Lu3ScO6 (R-3), at 600 K by DFT (r2SCAN) → lattice thermal conductivity within one 100 nm grain (a) 3.9 W/(m K), lattice thermal conductivity within one 100 nm grain (b) 3.9 W/(m K), lattice thermal conductivity within one 100 nm grain (c) 3.3 W/(m K)